DFT results

| formula | space group | method | remark | result |
|---|---|---|---|---|
| R-3m Ba3As2O8(0001)/Fd-3m Si(111) heterostructure | - | r²SCAN+rVV10 with HSE06 band edges | - | Ev(film) - Ev(substrate) -1.31 eV; Ec(film) - Ec(substrate) 3.84 eV |
| Pm-3n Nb3Au(100)/R-3c Ti2O3(01-12) | - | r²SCAN+rVV10 | - | ideal work of separation (W_sep) 2.79 J m-2; shortest interfacial contact distance 2.15 Å; V_CPD 0.952 eV |
| NiAs-type IrSb | - | optB86b-vdW | - | cell volume per atom 20 Å³/atom |
| 1L-PtSeTe/1L-WTeS | - | r²SCAN+rVV10 with HSE06 band edges | - | Ec(top layer) - Ec(bottom layer) 0.558 eV |
| Fm-3m Al(110) on C2/c LuNbO4(010) | - | r²SCAN+rVV10 | this method failed a lab check: work of separation | ideal work of separation (W_sep) 0.740 J m-2 |
| Pnma YFeO3(110)/P42/mnm TiO2(101) | - | r²SCAN+rVV10 | - | ideal work of separation (W_sep) 1.81 J m-2; shortest interfacial contact distance 1.90 Å; interface dipole barrier -1.17 eV |
| Pa-3 MgSe2(100) on Pm-3m BaSnO3(100) | - | r²SCAN+rVV10 | - | ideal work of separation (W_sep) 1.02 J m-2; shortest interfacial contact distance 2.05 Å; interface dipole barrier 0.756 eV |
| Fm-3m Ag(111) on Ima2 Ca2Al2O5(010) | - | r²SCAN+rVV10 with HSE06 band edges | this method failed a lab check: a barrier's change between two metals on one substrate | n-type Schottky barrier 1.93 eV; p-type Schottky barrier 3.36 eV |
| P4/mmm SrNb4O6(001)/R-3m RbSmSe2(11-20) | - | r²SCAN+rVV10 | this method failed a lab check: work of separation | ideal work of separation (W_sep) 0.778 J m-2 |
| Sn on GaSb(001) | - | r²SCAN with HSE06 band edges | this method failed a lab check: a barrier's change between two contacts on one III–V crystal; this method failed a lab check: a barrier's change between two nitrides or other such compounds on Si or Ge | n-type Schottky barrier 0.119 eV; p-type Schottky barrier 0.418 eV |
| AgTi/a-Al2O3 | - | r2SCAN meta-GGA | a learned potential made the glass | work function of the separated electrode 3.79 eV; unrelaxed work of adhesion 1.31 J m-2 |
| Fm-3m BaS(100)/P3221 SiO2(10-11), coincidence cell 2 | - | r²SCAN+rVV10 | - | shortest interfacial contact distance 2.10 Å |
| Fd-3m HfW2(110)/Cmcm ScSi(001) | - | r²SCAN+rVV10 | - | ideal work of separation (W_sep) 4.09 J m-2; shortest interfacial contact distance 2.41 Å; V_CPD -0.0215 eV |
| Pm-3m PdCu3(110)/Pnma Cr3C2(001) | - | r²SCAN+rVV10 | - | ideal work of separation (W_sep) 3.79 J m-2; shortest interfacial contact distance 2.20 Å; V_CPD -0.311 eV |
| C2/c YNbO4(22-1) on P-3m1 CaMg2As2(0001), fit 2 | - | r²SCAN+rVV10 with HSE06 band edges | - | Ev(film) - Ev(substrate) -3.79 eV; Ec(film) - Ec(substrate) -0.448 eV |
| Co3InSn2 | P6/mmm | r²SCAN+rVV10 | - | interfacial adhesion work W_adh with Zn(0001) at the r²SCAN+rVV10 level 2.56 J m-2; adhesion-to-cohesion ratio for contact with zinc (0001) at the r²SCAN-rVV10 level 2.147 |